First-principles data

Task: estimate the PBEsol result for Ni2PtFe (Pmma).
Answer: electronic DOS in a window of about ±0.2 eV centered on the Fermi energy 0.796 states/eV per atom, spin polarisation near the Fermi level -56.09 %, VRH shear modulus G 101.3 GPa, modulus of elasticity (Hill average) 265.2 GPa, largest local magnetic moment (spin contribution) 2.976 μ_B and Hill-averaged Poisson ratio 0.309